Computed values

We ran r2SCAN ΔSCF on r2SCAN+rVV10 geometries on a surface O atom (bonded to H and Si, and to Al of the adsorbate; 0.5 Å below the adsorbate-free surface's top heavy atom) beside the adsorbed product of the step O-H* + O-AlMeCl* → (O)2AlCl* + CH4 (earlier: AlMe2Cl monomer binds at O-H and loses Me as CH4) on a-SiO2 with OH coverage of 4.1 nm⁻² (adsorbate coverage of 0.69 per nm²) (remark: its lab check passed, but had no case like this; one small patch, and a learned potential made the glass; the surface is metastable, as it has a lower form; the product may have lower forms) and found that its binding energy Eb of the oxygen 1s level with respect to the vacuum level of the surface without adsorbates (calibrated to one measured line) is 540.41 eV, its XPS chemical shift of O 1s from the substrate component is 2.21 eV, its O 1s XPS shift due to initial-state effects, measured from the substrate's own peak is 1.82 eV and its final-state contribution to the O 1s core-level shift relative to the substrate peak is 0.39 eV.